Calculated properties

barium niobium vanadium oxide Ba2Nb5V3O12 (space group No. 65)
functional: r²SCAN
signed spin polarisation of the current (majority +, minority −): 0.00 %
lowest intraband plasma frequency over all polarization directions: 2.31 eV
intraband plasma frequency maximised over crystal directions: 2.96 eV
ρ × λ: 28.8 10⁻¹⁶ Ω m²
ρλ along the best axis: 26.2 10⁻¹⁶ Ω m²
ρ × λ (worst-case axis): 35.5 10⁻¹⁶ Ω m²

AuGe (space group Pmma)
functional: r²SCAN
signed spin polarisation of the current (majority +, minority −): 0.00 %
lowest intraband plasma frequency over all polarization directions: 1.06 eV
intraband plasma frequency maximised over crystal directions: 4.64 eV
ρ × λ: 32.5 10⁻¹⁶ Ω m²
ρλ along the best axis: 19.3 10⁻¹⁶ Ω m²
ρ × λ (worst-case axis): 260.1 10⁻¹⁶ Ω m²

Ta2O3F3 (space group No. 166)
functional: r²SCAN
signed spin polarisation of the current (majority +, minority −): 0.00 %
lowest intraband plasma frequency over all polarization directions: 2.94 eV
intraband plasma frequency maximised over crystal directions: 3.76 eV
ρ × λ: 19.8 10⁻¹⁶ Ω m²
ρλ along the best axis: 17.9 10⁻¹⁶ Ω m²
ρ × λ (worst-case axis): 25.3 10⁻¹⁶ Ω m²

W-Mo compound W3Mo (space group No. 225)
functional: r²SCAN
signed spin polarisation of the current (majority +, minority −): 0.00 %
lowest intraband plasma frequency over all polarization directions: 7.18 eV
intraband plasma frequency maximised over crystal directions: 7.18 eV
ρ × λ: 8.9 10⁻¹⁶ Ω m²
ρλ along the best axis: 8.9 10⁻¹⁶ Ω m²
ρ × λ (worst-case axis): 8.9 10⁻¹⁶ Ω m²

SnSb4As3 (space group No. 160)
functional: r²SCAN
signed spin polarisation of the current (majority +, minority −): 0.00 %
lowest intraband plasma frequency over all polarization directions: 3.04 eV
intraband plasma frequency maximised over crystal directions: 3.38 eV
ρ × λ: 31.6 10⁻¹⁶ Ω m²
ρλ along the best axis: 29.1 10⁻¹⁶ Ω m²
ρ × λ (worst-case axis): 38.0 10⁻¹⁶ Ω m²

Li-Pt-Al compound LiPt2Al4 (space group No. 123)
functional: r²SCAN
signed spin polarisation of the current (majority +, minority −): 0.00 %
lowest intraband plasma frequency over all polarization directions: 6.79 eV
intraband plasma frequency maximised over crystal directions: 7.45 eV
ρ × λ: 10.0 10⁻¹⁶ Ω m²
ρλ along the best axis: 9.4 10⁻¹⁶ Ω m²
ρ × λ (worst-case axis): 11.5 10⁻¹⁶ Ω m²

BaCaAg4 (space group P6/mmm)
functional: r²SCAN
signed spin polarisation of the current (majority +, minority −): 0.00 %
lowest intraband plasma frequency over all polarization directions: 3.05 eV
intraband plasma frequency maximised over crystal directions: 4.64 eV
ρ × λ: 22.1 10⁻¹⁶ Ω m²
ρλ along the best axis: 18.3 10⁻¹⁶ Ω m²
ρ × λ (worst-case axis): 37.6 10⁻¹⁶ Ω m²

lead phosphide PbP (space group No. 107)
functional: r²SCAN
signed spin polarisation of the current (majority +, minority −): 0.00 %
lowest intraband plasma frequency over all polarization directions: 2.27 eV
intraband plasma frequency maximised over crystal directions: 8.20 eV
ρ × λ: 13.5 10⁻¹⁶ Ω m²
ρλ along the best axis: 9.4 10⁻¹⁶ Ω m²
ρ × λ (worst-case axis): 101.5 10⁻¹⁶ Ω m²

LiTi3O4 (space group C2/m)
functional: r²SCAN
signed spin polarisation of the current (majority +, minority −): 0.00 %
lowest intraband plasma frequency over all polarization directions: 0.93 eV
intraband plasma frequency maximised over crystal directions: 2.36 eV
ρ × λ: 31.3 10⁻¹⁶ Ω m²
ρλ along the best axis: 21.2 10⁻¹⁶ Ω m²
ρ × λ (worst-case axis): 115.8 10⁻¹⁶ Ω m²

Y3O2Cl (space group No. 194)
functional: r²SCAN
signed spin polarisation of the current (majority +, minority −): 0.00 %
lowest intraband plasma frequency over all polarization directions: 1.28 eV
intraband plasma frequency maximised over crystal directions: 1.74 eV
ρ × λ: 69.4 10⁻¹⁶ Ω m²
ρλ along the best axis: 60.8 10⁻¹⁶ Ω m²
ρ × λ (worst-case axis): 96.5 10⁻¹⁶ Ω m²

Sn-Bi compound Sn5Bi6 (space group No. 166)
functional: r²SCAN
signed spin polarisation of the current (majority +, minority −): 0.00 %
lowest intraband plasma frequency over all polarization directions: 6.50 eV
intraband plasma frequency maximised over crystal directions: 7.25 eV
ρ × λ: 12.1 10⁻¹⁶ Ω m²
ρλ along the best axis: 11.5 10⁻¹⁶ Ω m²
ρ × λ (worst-case axis): 13.5 10⁻¹⁶ Ω m²

NaSnS2 (space group Fd-3m)
functional: r2SCAN+rVV10
signed spin polarisation of the current (majority +, minority −): 0.00 %
root-mean-square Fermi speed ⟨v_F²⟩^(1/2): 3.62 10⁵ m/s
lowest intraband plasma frequency over all polarization directions: 2.94 eV
ρ × λ: 21.2 10⁻¹⁶ Ω m²
ρλ along the best axis: 21.2 10⁻¹⁶ Ω m²
ρ × λ (worst-case axis): 21.2 10⁻¹⁶ Ω m²

NaCl-type SnP
functional: r²SCAN
signed spin polarisation of the current (majority +, minority −): 0.00 %
lowest intraband plasma frequency over all polarization directions: 8.87 eV
intraband plasma frequency maximised over crystal directions: 8.87 eV
ρ × λ: 9.2 10⁻¹⁶ Ω m²
ρλ along the best axis: 9.2 10⁻¹⁶ Ω m²
ρ × λ (worst-case axis): 9.2 10⁻¹⁶ Ω m²

Sc3SiN2 (space group No. 194)
functional: r²SCAN
signed spin polarisation of the current (majority +, minority −): 0.00 %
lowest intraband plasma frequency over all polarization directions: 1.56 eV
intraband plasma frequency maximised over crystal directions: 4.24 eV
ρ × λ: 24.5 10⁻¹⁶ Ω m²
ρλ along the best axis: 17.7 10⁻¹⁶ Ω m²
ρ × λ (worst-case axis): 108.0 10⁻¹⁶ Ω m²

Cu-Zn-Al compound Cu5Zn3Al3 (space group No. 156)
functional: r²SCAN
signed spin polarisation of the current (majority +, minority −): 0.00 %
lowest intraband plasma frequency over all polarization directions: 5.07 eV
intraband plasma frequency maximised over crystal directions: 7.64 eV
ρ × λ: 11.9 10⁻¹⁶ Ω m²
ρλ along the best axis: 9.9 10⁻¹⁶ Ω m²
ρ × λ (worst-case axis): 19.6 10⁻¹⁶ Ω m²

InSb2Se (space group No. 12)
functional: r²SCAN
signed spin polarisation of the current (majority +, minority −): 0.00 %
lowest intraband plasma frequency over all polarization directions: 1.60 eV
maximum plasma frequency (r2SCAN): 3.22 eV
ρ × λ: 50.2 10⁻¹⁶ Ω m²
ρλ along the best axis: 30.1 10⁻¹⁶ Ω m²
ρ × λ (worst-case axis): 98.1 10⁻¹⁶ Ω m²

Ti6Ni16Si7 (space group Fm-3m)
functional: r²SCAN
signed spin polarisation of the current (majority +, minority −): 0.00 %
lowest intraband plasma frequency over all polarization directions: 1.87 eV
intraband plasma frequency maximised over crystal directions: 1.87 eV
ρ × λ: 26.0 10⁻¹⁶ Ω m²
ρλ along the best axis: 26.0 10⁻¹⁶ Ω m²
ρ × λ (worst-case axis): 26.0 10⁻¹⁶ Ω m²

YScPo2 (space group No. 164)
functional: r²SCAN
signed spin polarisation of the current (majority +, minority −): 0.00 %
lowest intraband plasma frequency over all polarization directions: 2.23 eV
intraband plasma frequency maximised over crystal directions: 3.68 eV
ρ × λ: 25.1 10⁻¹⁶ Ω m²
ρλ along the best axis: 15.2 10⁻¹⁶ Ω m²
ρ × λ (worst-case axis): 37.1 10⁻¹⁶ Ω m²

Po3Te2 (space group No. 166)
functional: r²SCAN
signed spin polarisation of the current (majority +, minority −): 0.00 %
lowest intraband plasma frequency over all polarization directions: 8.33 eV
intraband plasma frequency maximised over crystal directions: 9.88 eV
ρ × λ: 8.4 10⁻¹⁶ Ω m²
ρλ along the best axis: 7.7 10⁻¹⁶ Ω m²
ρ × λ (worst-case axis): 10.2 10⁻¹⁶ Ω m²

Ba2HgSbO6 (space group No. 225)
functional: r²SCAN
signed spin polarisation of the current (majority +, minority −): 0.00 %
lowest intraband plasma frequency over all polarization directions: 2.82 eV
intraband plasma frequency maximised over crystal directions: 2.82 eV
ρ × λ: 25.5 10⁻¹⁶ Ω m²
ρλ along the best axis: 25.5 10⁻¹⁶ Ω m²
ρ × λ (worst-case axis): 25.5 10⁻¹⁶ Ω m²

Ir-Zn compound IrZn2 (space group No. 139)
functional: r2SCAN+rVV10
signed spin polarisation of the current (majority +, minority −): 0.00 %
root-mean-square Fermi speed ⟨v_F²⟩^(1/2): 8.69 10⁵ m/s
lowest intraband plasma frequency over all polarization directions: 5.53 eV
ρ × λ: 12.8 10⁻¹⁶ Ω m²
ρλ along the best axis: 11.8 10⁻¹⁶ Ω m²
ρ × λ (worst-case axis): 13.3 10⁻¹⁶ Ω m²

V5Ge3N (space group No. 193)
functional: r²SCAN
signed spin polarisation of the current (majority +, minority −): 0.00 %
lowest intraband plasma frequency over all polarization directions: 1.91 eV
intraband plasma frequency maximised over crystal directions: 1.95 eV
ρ × λ: 21.6 10⁻¹⁶ Ω m²
ρλ along the best axis: 21.0 10⁻¹⁶ Ω m²
ρ × λ (worst-case axis): 22.9 10⁻¹⁶ Ω m²

Cu-Sn compound Cu3Sn4 (space group No. 166)
functional: r²SCAN
signed spin polarisation of the current (majority +, minority −): 0.00 %
lowest intraband plasma frequency over all polarization directions: 7.00 eV
intraband plasma frequency maximised over crystal directions: 7.48 eV
ρ × λ: 10.7 10⁻¹⁶ Ω m²
ρλ along the best axis: 10.2 10⁻¹⁶ Ω m²
ρ × λ (worst-case axis): 11.7 10⁻¹⁶ Ω m²

tin arsenide Sn5As6 (space group No. 166)
functional: r²SCAN
signed spin polarisation of the current (majority +, minority −): 0.00 %
lowest intraband plasma frequency over all polarization directions: 4.00 eV
intraband plasma frequency maximised over crystal directions: 5.25 eV
ρ × λ: 17.3 10⁻¹⁶ Ω m²
ρλ along the best axis: 15.1 10⁻¹⁶ Ω m²
ρ × λ (worst-case axis): 24.3 10⁻¹⁶ Ω m²

thulium sulfide Tm7S9 (space group No. 148)
functional: r²SCAN
signed spin polarisation of the current (majority +, minority −): 0.00 %
lowest intraband plasma frequency over all polarization directions: 1.82 eV
intraband plasma frequency maximised over crystal directions: 4.13 eV
ρ × λ: 26.7 10⁻¹⁶ Ω m²
ρλ along the best axis: 19.5 10⁻¹⁶ Ω m²
ρ × λ (worst-case axis): 98.8 10⁻¹⁶ Ω m²

Lu5CN4 (space group No. 139)
functional: r²SCAN
signed spin polarisation of the current (majority +, minority −): 0.00 %
lowest intraband plasma frequency over all polarization directions: 2.83 eV
intraband plasma frequency maximised over crystal directions: 3.40 eV
ρ × λ: 22.1 10⁻¹⁶ Ω m²
ρλ along the best axis: 20.7 10⁻¹⁶ Ω m²
ρ × λ (worst-case axis): 25.9 10⁻¹⁶ Ω m²

nickel thorium telluride NiTh2Te6 (space group No. 6)
functional: r²SCAN
signed spin polarisation of the current (majority +, minority −): 0.00 %
lowest intraband plasma frequency over all polarization directions: 0.22 eV
intraband plasma frequency maximised over crystal directions: 3.27 eV
ρ × λ: 69.4 10⁻¹⁶ Ω m²
ρλ along the best axis: 31.4 10⁻¹⁶ Ω m²
root-mean-square Fermi speed ⟨v_F²⟩^(1/2): 4.66 10⁵ m/s

HfZrC2 (space group R-3m)
functional: r²SCAN
signed spin polarisation of the current (majority +, minority −): 0.00 %
lowest intraband plasma frequency over all polarization directions: 3.47 eV
intraband plasma frequency maximised over crystal directions: 3.49 eV
ρ × λ: 29.8 10⁻¹⁶ Ω m²
ρλ along the best axis: 29.6 10⁻¹⁶ Ω m²
ρ × λ (worst-case axis): 29.9 10⁻¹⁶ Ω m²

SrTaS3 (space group Pnma)
functional: r²SCAN
signed spin polarisation of the current (majority +, minority −): 0.00 %
lowest intraband plasma frequency over all polarization directions: 0.23 eV
intraband plasma frequency maximised over crystal directions: 3.04 eV
ρ × λ: 65.9 10⁻¹⁶ Ω m²
ρλ along the best axis: 23.1 10⁻¹⁶ Ω m²
root-mean-square Fermi speed ⟨v_F²⟩^(1/2): 3.88 10⁵ m/s

NiNb8PTe8 (space group No. 18)
functional: r2SCAN+rVV10
signed spin polarisation of the current (majority +, minority −): 0.00 %
root-mean-square Fermi speed ⟨v_F²⟩^(1/2): 2.50 10⁵ m/s
lowest intraband plasma frequency over all polarization directions: 0.51 eV
ρ × λ: 42.0 10⁻¹⁶ Ω m²
ρλ along the best axis: 15.2 10⁻¹⁶ Ω m²
ρ × λ (worst-case axis): 392.7 10⁻¹⁶ Ω m²

Sn3Sb4 (space group R-3m)
functional: r²SCAN
signed spin polarisation of the current (majority +, minority −): 0.00 %
lowest intraband plasma frequency over all polarization directions: 4.39 eV
intraband plasma frequency maximised over crystal directions: 4.65 eV
ρ × λ: 22.2 10⁻¹⁶ Ω m²
ρλ along the best axis: 20.7 10⁻¹⁶ Ω m²
ρ × λ (worst-case axis): 23.0 10⁻¹⁶ Ω m²

CaN2 (space group I4/mmm)
functional: r²SCAN
signed spin polarisation of the current (majority +, minority −): 0.00 %
lowest intraband plasma frequency over all polarization directions: 0.72 eV
intraband plasma frequency maximised over crystal directions: 1.49 eV
ρ × λ: 127.5 10⁻¹⁶ Ω m²
ρλ along the best axis: 77.2 10⁻¹⁶ Ω m²
ρ × λ (worst-case axis): 189.1 10⁻¹⁶ Ω m²